DFT results

RbSc22C17 (No. 2) by DFT-r2SCAN → net magnetic moment μ 0.00 Bohr magnetons per atom
BaLa2O4 (Cmcm) by DFT-r2SCAN → volumetric mass density 6.18 g/cc, formation energy with respect to competing phases 40 meV/atom, energy of cohesion 6.43 eV atom⁻¹